Calculated properties

LaF3(0001), ligand transfer F* + GeCl4 → Cl* + GeFCl3, which hands Cl to a top La atom (originally bonded to 9 F), 1.33 nm² cell by HSE06-D3(BJ)//r2SCAN+rVV10 (remark: not checked against measurements; other bonds change too) => ΔE_ads before reaction (negative if bound) -0.76 eV, reaction energy from the separated reactants to the separated products -0.12 eV, energy of reaction from the isolated reactants to the adsorbed products, without desorption -1.09 eV, E_des(product) 0.97 eV
hydroxylated monoclinic HfO2(-111), with 2.3 terminal OH and 2.3 bridging OH per nm², reaction O-H* + SiH2(NHtBu)2 → O-SiH2(NHtBu)* + tBuNH2 (first ligand exchange), 1.31 nm² cell by rev-vdW-DF2//r2SCAN+rVV10 (remark: not checked against measurements; a more strongly bound state lies off this path; the gas binds more strongly elsewhere, from where a barrier would be higher) => ΔE_ads of the pre-reaction complex (negative when bound) -1.15 eV